formula; space group; case; functional; result
stannite Cu2HgSnTe4; -; -; HSE06 hybrid DFT; "calculated largest energy gap near the Fermi level 0.331 eV; calculated gap between the highest occupied and lowest unoccupied levels 0.331 eV"
BaSbAsO6; P312; -; DFT (PBEsol); conduction-band effective mass 0.44 m_0
lithium zirconium manganese selenide (LiZrMn2Se6); P-3m1; neutral Se monovacancy (next to 3 Mn), relative to the pure elements, supercell of 30 atoms; r²SCAN+rVV10; energy of formation 1.14 eV
strontium calcium selenide (SrCa5Se6); C2/m; -; HSE06 hybrid DFT; shortest interatomic distance d_min 2.937 angstrom